DFT results

[PBEsol+D3(BJ)] In2Al5GaTe2Se2S4 (space group Cm) (remark: doubtful: it includes the strain energy of another functional's geometry): energy relative to the composition-weighted average of In2Al5GaTe4S4 and In2Al5GaSe4S4 in their Cm forms = 0.941 meV/atom